Simulation summary

At the rev-vdW-DF2 level, the Si-terminated C54 TiSi<sub>2</sub>(111) slab with Mg substituted at one Si site 0.6 Å below the surface (axes a < b < c, Mg relaxes off the site) (remark: this method missed its lab check on pure metals; the clean surface is partly reconstructed) shows a substitutional energy of Mg at the Si site (μ_Mg and μ_Si from the pure solids) of 0.65 eV and a segregation energy relative to the equivalent site 4.4 Å below the surface (negative if this site is favored) of -0.70 eV.
At the BEEF-vdW on rescaled rev-vdW-DF2 geometries level, the Ru(0001) slab with a single Mn-for-Ru substitution at 2.1 Å depth (remark: the same calculation in rev-vdW-DF2 missed its lab check on pure metals) shows a formation energy of substitutional Mn with respect to an isolated Mn atom and elemental solid Ru of -3.49 eV and a segregation energy relative to the equivalent site 4.2 Å below the surface (negative if this site is favored) of -0.21 eV.
According to rev-vdW-DF2, Mg in place of one Si atom 4.2 Å below the Si-terminated TaSi2(10-12) surface (remark: this method missed its lab check on pure metals) has a substitutional energy of Mg at the Si site (μ_Mg and μ_Si from the pure solids) of 1.52 eV.
According to rev-vdW-DF2, Pt in place of one Si atom in the top plane of the Si-terminated NiSi2(111) surface (remark: this method missed its lab check on pure metals) has a substitutional energy of Pt at the Si site (μ_Pt and μ_Si from the pure solids) of 0.66 eV and a segregation energy relative to the equivalent site 4.6 Å below the surface (negative if this site is favored) of 1.30 eV.
At the r2SCAN+rVV10 on rescaled rev-vdW-DF2 geometries level, Ru in place of one Zr atom 1.1 Å below the Si-terminated ZrSi2(021) surface (axes c < a < b) (remark: the same calculation in rev-vdW-DF2 missed its lab check on pure metals) shows a substitutional energy of Ru at the Zr site (μ_Ru and μ_Zr from the pure solids) of 1.32 eV and a segregation energy relative to the equivalent site 4.6 Å below the surface (negative if this site is favored) of -1.54 eV.
According to r2SCAN+rVV10 on rescaled rev-vdW-DF2 geometries, As in place of one Cu atom 1.0 Å below the Al-terminated θ-CuAl2(001) surface (As relaxes off the site) (remark: the same calculation in rev-vdW-DF2 missed its lab check on pure metals) has a substitutional impurity formation energy (μ_As set by gaseous AsH<sub>3</sub> minus 3/2 H<sub>2</sub>, μ_Cu by bulk solid Cu) of -1.02 eV and a segregation energy relative to the equivalent site 3.5 Å below the surface (negative if this site is favored) of -2.05 eV.
According to rev-vdW-DF2, P in place of one Al atom 2.1 Å below the Al/Ni-terminated NiAl(110) surface (remark: this method missed its lab check on pure metals) has a substitutional impurity formation energy (μ_P set by gaseous PH<sub>3</sub> minus 3/2 H<sub>2</sub>, μ_Al by bulk solid Al) of 0.49 eV and a segregation energy relative to the equivalent site 4.2 Å below the surface (negative if this site is favored) of -0.36 eV.
At the r2SCAN+rVV10 on rescaled rev-vdW-DF2 geometries level, one F atom replacing one Si atom 1.9 Å under the Si-terminated (011) face of PtSi (axes b < a < c) (remark: the same calculation in rev-vdW-DF2 missed its lab check on pure metals; metastable, as a structure with a displaced host atom lies over 1 eV lower) shows a F_Si defect formation energy with chemical potentials fixed by gas-phase HF minus ½ H<sub>2</sub> for F and the elemental solid for Si of 2.90 eV and a segregation energy relative to the equivalent site 5.1 Å below the surface (negative if this site is favored) of 0.65 eV.
According to RPBE on rescaled rev-vdW-DF2 geometries, Zn in place of one Mo atom 1.4 Å below the Mo(100) surface (remark: the same calculation in rev-vdW-DF2 missed its lab check on pure metals) has a substitutional energy of Zn at the Mo site (μ_Zn and μ_Mo from the pure solids) of 0.94 eV and a segregation energy relative to the equivalent site 4.6 Å below the surface (negative if this site is favored) of 0.05 eV.
At the BEEF-vdW on rescaled rev-vdW-DF2 geometries level, W in place of one Ir atom 0.8 Å below the Si-terminated IrSi(011) surface (axes b < a < c) (remark: the same calculation in rev-vdW-DF2 missed its lab check on pure metals) shows a substitutional energy of W at the Ir site (μ_W and μ_Ir from the pure solids) of 2.05 eV and a segregation energy relative to the equivalent site 3.5 Å below the surface (negative if this site is favored) of 0.32 eV.
At the rev-vdW-DF2 level, the P_Co defect 3.8 Å beneath the Si-terminated (111) surface of CoSi<sub>2</sub> (remark: this method missed its lab check on pure metals; the thin clean slab is slightly more stable with its upper planes slid) shows a substitution energy of P for Co (P referenced to gas-phase PH<sub>3</sub> minus 3/2 H<sub>2</sub>, Co to ferromagnetic bulk Co) of 1.27 eV.
According to rev-vdW-DF2, the Rh(111) slab with a single Pt-for-Rh substitution at 4.3 Å depth (remark: this method missed its lab check on pure metals) has a substitutional energy of Pt at the Rh site (μ_Pt and μ_Rh from the pure solids) of -0.07 eV.